Computed values

Q: What does r²SCAN give for ordered Cs2.5K0.5Sb (P-6m2, hexagonal)?
A: The formation energy from the elements is -0.53 eV atom⁻¹.

Task: estimate the r²SCAN result for ordered Ta0.5Nb0.5MnFe (Imm2, orthorhombic) (1 + 1 superlattice).
Answer: mean density of states in a window of roughly ±0.4 eV centred on EF 1.336 states/eV per atom

Task: estimate the GGA-PBEsol result for GaCdNiCo2CuFe2 (Pmm2, orthorhombic) (1 + 1 superlattice).
Answer: mean density of states in a window of roughly ±0.4 eV centred on EF 0.725 states/eV per atom, spin polarization near the Fermi level -47.75 % and max. atomic spin moment ms 2.840 Bohr magnetons

Task: estimate the r²SCAN-L result for Fe2Co2PtNi (P6/mmm) (2 + 2 superlattice).
Answer: magnetic moment 1.60 μB per atom